First-principles data

When the Au<sub>3</sub>Cu<sub>2</sub>(001) surface (Immm) (film thickness 22.5 Å) is calculated with TM, the near-Fermi-level density of states (DOS, window half-width ≈ 0.2 eV) is 0.295 states/eV per atom.
We ran rev-vdW-DF2 on the Ag<sub>9</sub>Cu(101) surface (P4/m) (film thickness 6.8 Å) (remark: doubtful: the k-mesh, or the interpolation on it, may be too coarse) and found that its near-Fermi-level density of states (DOS, window half-width ≈ 0.2 eV) is 0.268 states/eV per atom.
When a nanosheet of Ta<sub>3</sub>WSe<sub>8</sub> (Cm) (1L nanosheet) is calculated with r²SCAN, the near-Fermi-level density of states (DOS, window half-width ≈ 0.2 eV) is 0.436 states/eV per atom.
We ran HSE06 on a (100) surface slab of ZrMo<sub>4</sub> (parent-cubic {210} orientation, thickness of about 7 Å, with replacement of the outermost molybdenum by tungsten) and found that its near-Fermi-level density of states (DOS, window half-width ≈ 0.2 eV) is 0.609 states/eV per atom.
We ran HSE06 on the Ni<sub>2</sub>B(001) surface (Pnma) (film thickness 6.2 Å) and found that its near-Fermi-level density of states (DOS, window half-width ≈ 0.2 eV) is 0.298 states/eV per atom.
We ran HSE06 on CaSc<sub>2</sub>Pd<sub>2</sub> (P4/mbm) (remark: doubtful) and found that its near-Fermi-level density of states (DOS, window half-width ≈ 0.2 eV) is 0.513 states/eV per atom.
When the (010) surface of ScPtGa (Pnma) (8.7 Å film) is calculated with r²SCAN, the near-Fermi-level density of states (DOS, window half-width ≈ 0.2 eV) is 0.491 states/eV per atom.
We ran PBEsol on the Ge<sub>6</sub>SiC(010) surface (Cm) (film thickness 9.4 Å) and found that its near-Fermi-level density of states (DOS, window half-width ≈ 0.2 eV) is 0.236 states/eV per atom.
When Co<sub>2</sub>PdNi (P-6m2) is calculated with r²SCAN, the near-Fermi-level density of states (DOS, window half-width ≈ 0.2 eV) is 1.000 states/eV per atom, the electron spin polarization in an energy window around E<sub>F</sub> is -71.50 % and the largest local spin magnetic moment μ<sub>spin</sub> is 2.080 Bohr magnetons.
We ran PBEsol on the LiTiTe<sub>2</sub>(11-20) surface (P-3m1) (film thickness 9.7 Å) and found that its near-Fermi-level density of states (DOS, window half-width ≈ 0.2 eV) is 0.388 states/eV per atom and its largest local spin magnetic moment μ<sub>spin</sub> is 0.000 Bohr magnetons.
We ran PBEsol on the tetragonal CrB(100) surface (film thickness 4.3 Å) and found that its near-Fermi-level density of states (DOS, window half-width ≈ 0.2 eV) is 0.880 states/eV per atom, its electron spin polarization in an energy window around E<sub>F</sub> is 2.24 % and its largest local spin magnetic moment μ<sub>spin</sub> is 1.002 Bohr magnetons.
When a (100) surface slab of Ir<sub>8</sub>Rh (parent-cubic {110} orientation, thickness of about 8 Å, with replacement of the outermost iridium by cobalt) is calculated with PBEsol, the near-Fermi-level density of states (DOS, window half-width ≈ 0.2 eV) is 1.202 states/eV per atom, the electron spin polarization in an energy window around E<sub>F</sub> is -11.91 % and the largest local spin magnetic moment μ<sub>spin</sub> is 1.948 Bohr magnetons.
We ran PBEsol on the Mn<sub>2</sub>Ga<sub>2</sub>Si(0001) surface (P-3m1) (film thickness 10.0 Å) and found that its near-Fermi-level density of states (DOS, window half-width ≈ 0.2 eV) is 0.567 states/eV per atom, its electron spin polarization in an energy window around E<sub>F</sub> is 7.39 % and its largest local spin magnetic moment μ<sub>spin</sub> is 2.789 Bohr magnetons.
We ran PBEsol on the Si<sub>4</sub>C(101) surface (I4<sub>1</sub>/amd) (film thickness 10.4 Å) and found that its near-Fermi-level density of states (DOS, window half-width ≈ 0.2 eV) is 0.241 states/eV per atom.
We ran HSE06 on Cu<sub>4</sub>Zn<sub>3</sub>Al<sub>2</sub> (P-3m1) and found that its near-Fermi-level density of states (DOS, window half-width ≈ 0.2 eV) is 0.138 states/eV per atom.
We ran PBEsol on the La<sub>2</sub>IrRhB<sub>2</sub>N<sub>2</sub>(001) surface (P-4m2) (film thickness 15.0 Å) and found that its near-Fermi-level density of states (DOS, window half-width ≈ 0.2 eV) is 0.262 states/eV per atom.